D019 Ti3Sn, (0001)-plane biaxial strain: +1% by PBEsol => elastic strain energy 2.215 meV per atom, half-trace of the in-plane stress tensor (compression negative) 2.321 GPa
Zn6SSe2Te3 in Pm, +3% biaxial strain in the (001) plane by Stillinger-Weber (force field) => elastic strain energy 18.78 meV per atom, half-trace of the in-plane stress tensor (compression negative) 3.761 GPa
BaMg2Si2O7 in C2/c, +2% uniaxial strain along [100] by rigid-ion Morse (force field) => elastic strain energy 1.056 meV per atom, uniaxial stress (+ tensile, − compressive) 1.266 GPa
rock salt zinc oxide in Fm-3m, #225, ε_[001] = +0.75%, uniaxial by rigid-ion Morse (force field) => elastic strain energy 0.392 meV per atom, uniaxial stress (+ tensile, − compressive) 1.817 GPa
CoPt in P-3m1, #164, (0001)-plane biaxial strain: +1% by EAM (force field) => elastic strain energy 2.723 meV per atom, half-trace of the in-plane stress tensor (compression negative) 3.332 GPa
AlIn2Se3 in P1, #1, ε_[010] = +1.2%, uniaxial by rev-vdW-DF2 => elastic strain energy 0.725 meV per atom, uniaxial stress (+ tensile, − compressive) 0.700 GPa
GaAl3As2P2 in Pm, #6, ε_[010] = -1.5%, uniaxial by SevenNet-0+D3(BJ) (machine-learned potential) => elastic strain energy 1.330 meV per atom, uniaxial stress (+ tensile, − compressive) -1.294 GPa
SnGeSi6 in I-4, #82, (100) biaxial strain, ε∥ = +2.4%, ε⊥ = 0 by MACE-MPA-0 (machine-learned potential) => elastic strain energy 13.79 meV per atom, half-trace of the in-plane stress tensor (compression negative) 3.857 GPa
Cs2H2Te in C2/c, #15, (010)-plane biaxial strain: -1% by r2SCAN => elastic strain energy 0.410 meV per atom, half-trace of the in-plane stress tensor (compression negative) -0.181 GPa
monoclinic HfO2 in P21/c, -0.75% biaxial strain in the (001) plane by PET-OMAD-S (machine-learned potential) => elastic strain energy 1.713 meV per atom, half-trace of the in-plane stress tensor (compression negative) -3.242 GPa
TaCo6Cu in P4/mmm, #123, uniaxial [001] strain of +3%, laterally clamped by MACE-MPA-0 (machine-learned potential) => elastic strain energy 8.232 meV per atom, uniaxial stress (+ tensile, − compressive) 7.782 GPa
stannite-type Cu2CdGeTe4, (001)-plane biaxial strain: +2.4% by r2SCAN => elastic strain energy 5.841 meV per atom, half-trace of the in-plane stress tensor (compression negative) 1.369 GPa
CoSn4 in P4/nbm, #125, (001)-plane biaxial strain: -0.5% by PET-MAD-S 1.6 (machine-learned potential) => elastic strain energy 0.624 meV per atom, half-trace of the in-plane stress tensor (compression negative) -0.886 GPa
hexagonal FeGe in P6/mmm, -3% uniaxial strain along [0001] by MACE-MPA-0 (machine-learned potential) => elastic strain energy 10.35 meV per atom, uniaxial stress (+ tensile, − compressive) -7.897 GPa
Ba2Pd6GaAs in R-3m, #166, ε_[0001] = -1%, uniaxial by PBEsol => elastic strain energy 0.460 meV per atom, uniaxial stress (+ tensile, − compressive) -0.682 GPa
Zr5TaSi4 in P4/m, #83, (001)-plane biaxial strain: +1.2% by PET-OMAD-S (machine-learned potential) => elastic strain energy 3.528 meV per atom, half-trace of the in-plane stress tensor (compression negative) 2.641 GPa